DFT results

At the DFT (r2SCAN) level, Cu3AlS4 (P-43m) shows a ΔE$_f$ of -0.63 eV/atom.

At the DFT (r2SCAN) level, tetragonal HfZr$_2$Ir (I$\bar{4}$2m, tetragonal) shows a ΔE$_f$ of -0.57 eV/atom.

At the DFT (r2SCAN) level, monoclinic Zr$_6$P$_2$O (C2/m, monoclinic) shows a ΔE$_f$ of -1.44 eV/atom.

At the B3LYP level, monoclinic Zn$_{15}$GeO$_{16}$ (Cm, monoclinic) shows a ΔE$_f$ of -1.60 eV/atom.

At the DFT (r2SCAN) level, sanbornite (barium disilicate) (spin-unpolarized) shows a ΔE$_f$ of -3.17 eV/atom. In the lab, BaSi2O5 (Pnma) shows a formation enthalpy of -609 kcal/mol (298 K).

At the r²SCAN+rVV10 level, monoclinic Ag2HgSnTe3S (Cm, #8) shows a ΔE$_f$ of -0.17 eV/atom.

At the DFT (r2SCAN) level, monoclinic LiBa$_3$N (C2/m, monoclinic) (spin-unpolarized) shows a ΔE$_f$ of -0.38 eV/atom.

At the r²SCAN+rVV10 level, rhombohedral BaSnF6 (barium hexafluorostannate) (#148) shows a ΔE$_f$ of -3.42 eV/atom.

At the r²SCAN+rVV10 level, monoclinic RbSbS$_3$ (P2$_1$, monoclinic) shows a ΔE$_f$ of -0.66 eV/atom.

According to B3LYP, stishovite (silica) (P4$_2$/mnm, tetragonal) has a ΔE$_f$ of -2.74 eV/atom. As measured, it has a formation enthalpy of -874.4 kJ/mol (stishovite, 298 K).

At the DFT (r2SCAN) level, rhombohedral zinc orthostannate (Zn$_2$SnO$_4$) (R$\bar{3}$, rhombohedral) shows a ΔE$_f$ of -1.61 eV/atom.

According to DFT (PBEsol), hexagonal Ta$_5$N$_6$ (P6$_3$/mcm, hexagonal) has a ΔE$_f$ of -1.31 eV/atom.

According to DFT (r2SCAN), NZP-type CsHf$_2$(PO$_4$)$_3$ has a ΔE$_f$ of -3.00 eV/atom.

At the r²SCAN+D4 level, orthorhombic Nd$_3$N$_2$SeBr (Pnma, orthorhombic) shows a ΔE$_f$ of -1.86 eV/atom.

According to r²SCAN+rVV10, monoclinic MnMo$_2$Se$_4$ (C2/m, monoclinic) has a ΔE$_f$ of -0.67 eV/atom.

At the DFT (r2SCAN) level, orthorhombic Cd$_3$SeS$_2$ (Cmc2$_1$, orthorhombic) shows a ΔE$_f$ of -0.79 eV/atom.

At the DFT (r2SCAN) level, Ba3PtZn2 (Pnma) shows a ΔE$_f$ of -0.43 eV/atom.

According to DFT (r2SCAN), tetragonal Sc$_6$CoNi$_2$ (I4/mcm, tetragonal) has a ΔE$_f$ of -0.24 eV/atom.

According to DFT (r2SCAN), monoclinic CoTi$_2$Se$_4$ (C2/m, monoclinic) has a ΔE$_f$ of -1.09 eV/atom.

At the DFT (r2SCAN) level, tetragonal CaNi$_2$Ge$_2$ (I4/mmm, tetragonal) shows a ΔE$_f$ of -0.56 eV/atom.

According to DFT (r2SCAN), orthorhombic HfReMn (Amm2, orthorhombic) has a ΔE$_f$ of -0.34 eV/atom.

According to DFT (r2SCAN), MgZn2-type DyRe$_2$ has a ΔE$_f$ of -0.26 eV/atom.

According to DFT (r2SCAN), hexagonal yttrium orthoaluminate (YAlO$_3$) (P6$_3$cm, hexagonal) has a ΔE$_f$ of -3.54 eV/atom. In experiments on YAlO3 (perovskite, Pnma), the formation enthalpy is -1813.4 kJ/mol (298 K).

At the r²SCAN+rVV10 level, orthorhombic Ca$_2$Cu (Pnma, orthorhombic) shows a ΔE$_f$ of -0.07 eV/atom.